## GeBiSbTe4, 2D slab
PBE results
unit-cell edge length a: 4.298 Å
vertical height h between the lowest and highest atoms: 11.22 Å

## (11-20)-oriented NbSiC2 surface in R3m, 6.4 Å film
AM05 results
remark: doubtful: it includes the strain energy of another functional's geometry
γ_surf: 1.93 J m-2

## LiInO2 in I41/amd, (001) surface, 4.6 Å film
HSE06@PBE results
conduction band minimum below the vacuum level: 4.35 eV

## RbLiF2 in C2/c, (001) surface, 7.7 Å film
PBE results
calculated minimum direct band gap: 5.126 eV

## TaMoS2Se2 in P-6m2, neutral missing sulfur atom (V_S), 24-atom cell, from the pure elements
PBE+D3(BJ) results
E_form: 3.18 eV

## In2BrI in Amm2, (110) surface, 9.8 Å film
optB88-vdW results
ionization potential: 5.14 eV

## (010)-oriented Al5PAs3Sb surface in Imm2, 4.1 Å film
PBE results
ionization potential: 5.03 eV

## (100)-oriented ZrCuSiAs surface in P4/nmm, 5.5 Å film
PBEsol results
γ_surf: 1.91 J m-2

## ZrSiO4 in P2
PBEsol results
heat of formation: -3.01 eV/atom
expt.: ZrSiO4 (zircon, I41/amd): formation enthalpy = -2033.4 kJ/mol (298 K)

## PtPdGe2 in P21/m
PET-OMat-S (machine-learned potential) results
volume: 16.8 Å³/atom

## (110)-oriented YCu surface in Pm-3m, 9.7 Å film
r2SCAN results
calculated energy band gap: 0.00 eV
expt.: bulk YCu (B2 (CsCl type), Pm-3m): band gap = 0 eV (a metal, no gap)

## (010)-oriented orthorhombic CsPbBr3 surface, 6.8 Å film
HSE06 results
calculated minimum direct band gap: 4.377 eV

## ordered Hf0.4Zr0.6N in C2/m, neutral missing zirconium atom (V_Zr) (site 1 of 2), 30-atom cell, from the pure elements
PET-OMAD-S (machine-learned potential) results
E_form: 2.93 eV

## (100)-oriented TaWMo surface in Fmm2, 7.9 Å film
revPBE results
electronic density of states near the Fermi level (within about 0.2 eV): 0.969 states/eV per atom

## SnSi2Ge3 in P3m1
LDA results
unit-cell edge length a: 4.017 Å
lattice parameter c: 9.863 Å
ρ_calc: 4.732 g/cm^3
nearest-neighbor distance averaged over all atoms: 2.412 Å
smallest separation between two non-hydrogen atoms: 2.364 Å

## 2H-WSSe in P63mc, 2D slab, 4 layers
r2SCAN results
remark: doubtful
electron work function: 3.34 eV

## Ge5C in P3m1, neutral missing carbon atom (V_C), 24-atom cell, Ge-rich
SCAN results
remark: doubtful: it includes the strain energy of another functional's geometry
E_form: 0.90 eV

## CdBe3SSe3 in R3m, neutral missing cadmium atom (V_Cd), 32-atom cell, from the pure elements
SCAN results
remark: doubtful: it includes the strain energy of another functional's geometry
E_form: 2.78 eV

## In2Ga4Se3S3 in Cm
r2SCAN+D3(BJ) results
calculated energy band gap: 1.41 eV

## VWSi in P-62m
PET-OMat-S (machine-learned potential) results
shear modulus (VRH average): 94.38 GPa
polycrystalline Young's modulus (Hill): 247.2 GPa
C11: 361.0 GPa
C12: 171.8 GPa
C13: 144.1 GPa
C33: 312.8 GPa

## (10-10)-oriented ScAgGe surface in P-62m, 15.7 Å film
r2SCAN results
γ_surf: 1.51 J m-2

## Mo2WSe3Te3 in Cm
PBE+D3(BJ) results
remark: doubtful
average electron effective mass: 0.52 m_e

## Hg3AsSe3SI in P63mc, 2D slab, 1 layer
r2SCAN+D3(BJ) results
remark: doubtful
conduction band minimum below the vacuum level: 3.81 eV

## (11-20)-oriented FeCoNi surface in P3m1, 5.0 Å film
PBE results
electronic density of states near the Fermi level (within about 0.2 eV): 1.238 states/eV per atom
degree of spin polarisation around EF: -70.22 %
maximum local spin moment: 2.939 μ_B

## (11-20)-oriented PbSbAsO6 surface in P312, 10.3 Å film
PBEsol results
nearest-neighbor distance averaged over all atoms: 1.912 Å
film thickness measured between the outermost atomic centers: 10.08 Å
shortest interatomic distance d_min: 1.699 Å

## Y2Sc4AlGaN8 in Cmmm
PET-OMAD-S (machine-learned potential) results
shear modulus (VRH average): 125.5 GPa
polycrystalline Young's modulus (Hill): 308.4 GPa
largest normal-mode wavenumber at the simulation cell's Brillouin-zone center: 678.6 cm^-1
isotropic Poisson ratio (VRH): 0.229
longitudinal acoustic velocity (polycrystalline average): 8.365 km s⁻¹
polycrystalline transverse sound velocity: 4.961 km s⁻¹

## (010)-oriented ordered CoSi0.25Ge0.75 surface in Cm, 3.6 Å film
PBE results
electron work function: 4.47 eV

## Sr2TiSnO6 in I4/m
MACE-MPA-0 (machine-learned potential) results
remark: doubtful: the cell and its end members may not have kept one structure
excess enthalpy over a mechanical mixture of I4/mcm SrTiO3 and I4/mcm SrSnO3: 1.341 meV/atom

## (100)-oriented ordered In0.5Al0.5N surface in Pmn21, 8.2 Å film
PBEsol results
conduction band minimum below the vacuum level: 4.30 eV

## löllingite-type RuAs2, cobalt atom occupying a ruthenium lattice site (Co_Ru), 1 in 8
PBEsol results
remark: doubtful: the moment doesn't fit the electron count, so bands are partly filled on this k-mesh
calculated ε(lowest unoccupied) − ε(highest occupied): 0.000 eV

## r-BN in R3m, neutral N vacancy, 32-atom cell
LDA results
remark: doubtful
net magnetic moment of the simulation cell (spin only): 0.249 μ_B
maximum local spin moment: 0.010 μ_B

## Mg3Sb2 in P-3m1, neutral missing antimony atom (V_Sb), 45-atom cell, Mg-rich
PET-OMAD-S+D3(BJ) (machine-learned potential) results
E_form: 1.24 eV